r2SCAN with HSE06 band edges run on tetragonal BaMgO2 (space group P4/nmm, no. 129), Ba interstitial (Ba_i), growth conditions giving the lowest defect formation energy (remark: further charges may be stable) finished: defect formation energy of the +2 charge state for E_F at the valence band edge = -1.88 eV
r2SCAN with HSE06 band edges run on monoclinic O3W (space group P21/c, no. 14), W interstitial (W_i), growth conditions giving the lowest defect formation energy (remark: further charges may be stable) finished: defect formation energy of the +6 charge state for E_F at the valence band edge = -14.48 eV, defect formation energy of the +5 charge state for E_F at the valence band edge = -11.73 eV, defect formation energy of the +4 charge state for E_F at the valence band edge = -8.94 eV, defect formation energy of the +3 charge state for E_F at the valence band edge = -6.10 eV, defect formation energy of the +2 charge state for E_F at the valence band edge = -3.24 eV, defect formation energy of the +1 charge state for E_F at the valence band edge = -0.35 eV
r2SCAN with HSE06 band edges run on rhombohedral BaTiO3 (space group R3m), Co on Ti's site, in the growth that favours it most finished: defect formation energy of the 0 charge state for E_F at the valence band edge = 1.16 eV, defect formation energy of the -1 charge state for E_F at the valence band edge = 2.56 eV, defect formation energy of the -2 charge state for E_F at the valence band edge = 4.64 eV, defect formation energy of the -3 charge state for E_F at the valence band edge = 8.12 eV
r2SCAN with HSE06 band edges run on orthorhombic perovskite CaHfS3, substitutional Mn impurity at the Hf site (Mn_Hf), growth conditions giving the lowest defect formation energy (remark: further charges may be stable) finished: defect formation energy of the +1 charge state for E_F at the valence band edge = 1.48 eV, defect formation energy of the 0 charge state for E_F at the valence band edge = 1.21 eV
r2SCAN with HSE06 band edges run on monoclinic Bi2CuO6Sb (space group P21/c, no. 14), substitutional Sn impurity at the Bi site (Sn_Bi), growth conditions giving the lowest defect formation energy finished: defect formation energy of the +1 charge state for E_F at the valence band edge = 0.20 eV
r2SCAN with HSE06 band edges run on triclinic La2O9W2 (space group P-1, no. 2), antisite La on the W sublattice (La_W), 2i site at (0.34, 0.35, 0.8), under the growth conditions most favorable for the defect finished: defect formation energy of the +3 charge state for E_F at the valence band edge = 1.69 eV, defect formation energy of the +2 charge state for E_F at the valence band edge = 2.31 eV, defect formation energy of the +1 charge state for E_F at the valence band edge = 3.44 eV, defect formation energy of the 0 charge state for E_F at the valence band edge = 5.18 eV, defect formation energy of the -2 charge state for E_F at the valence band edge = 9.14 eV, defect formation energy of the -3 charge state for E_F at the valence band edge = 10.86 eV
r2SCAN with HSE06 band edges run on triclinic Ca2O10Si2SnTi (space group P-1, no. 2), substitutional N impurity at the O site (N_O), 2i site at (0.1, 0.68, 0.87), under the growth conditions most favorable for the defect finished: defect formation energy of the +2 charge state for E_F at the valence band edge = -0.04 eV
r2SCAN with HSE06 band edges run on monoclinic N2O3Zr3 (space group Cm, no. 8), antisite O on the N sublattice (O_N), Wyckoff position 2a at (0.56, 0, 0.36), chemical potentials most favourable to the defect (remark: further charges may be stable) finished: defect formation energy of the +1 charge state for E_F at the valence band edge = -2.44 eV
r2SCAN with HSE06 band edges run on fergusonite NbO4Y (space group C2/c, no. 15), Nb monovacancy (V_Nb), growth conditions giving the lowest defect formation energy finished: defect formation energy of the +3 charge state for E_F at the valence band edge = 2.18 eV, defect formation energy of the +2 charge state for E_F at the valence band edge = 2.82 eV, defect formation energy of the +1 charge state for E_F at the valence band edge = 4.28 eV, defect formation energy of the 0 charge state for E_F at the valence band edge = 5.53 eV, defect formation energy of the -1 charge state for E_F at the valence band edge = 7.76 eV, defect formation energy of the -2 charge state for E_F at the valence band edge = 10.11 eV
r2SCAN with HSE06 band edges run on GeO3Zn ilmenite, substitutional Cl impurity at the O site (Cl_O), growth conditions giving the lowest defect formation energy finished: defect formation energy of the +1 charge state for E_F at the valence band edge = -0.75 eV
r2SCAN with HSE06 band edges run on Sr2NbN3 (space group C2/c), Nb vacancy, in the growth that favours it most (remark: further charges may be stable) finished: defect formation energy of the -3 charge state for E_F at the valence band edge = 11.33 eV
r2SCAN with HSE06 band edges run on OZn, substitutional Sn impurity at the Zn site (Sn_Zn), growth conditions giving the lowest defect formation energy (remark: further charges may be stable) finished: defect formation energy of the +1 charge state for E_F at the valence band edge = -0.85 eV
r2SCAN with HSE06 band edges run on beta-BLi3N2, B interstitial (B_i), growth conditions giving the lowest defect formation energy (remark: further charges may be stable) finished: defect formation energy of the -3 charge state for E_F at the valence band edge = 15.24 eV
r2SCAN with HSE06 band edges run on tetragonal GeMgN2 (space group I-42d, no. 122), N interstitial (N_i), chemical potentials set by the host's decomposition products (remark: further charges may be stable) finished: defect formation energy of the +3 charge state for E_F at the valence band edge = 2.16 eV
r2SCAN with HSE06 band edges run on Lu2Ge2O7 (space group P-1), Al on Ge's site, site 2i at 0.3 0.33 0.73, in the growth that favours it most (remark: further charges may be stable) finished: defect formation energy of the 0 charge state for E_F at the valence band edge = 2.23 eV, defect formation energy of the -1 charge state for E_F at the valence band edge = 3.46 eV
r2SCAN with HSE06 band edges run on monoclinic LuNbO4 (space group P2/c, no. 13), substitutional Ti impurity at the Nb site (Ti_Nb), growth conditions giving the lowest defect formation energy finished: defect formation energy of the 0 charge state for E_F at the valence band edge = 1.56 eV, defect formation energy of the -1 charge state for E_F at the valence band edge = 2.60 eV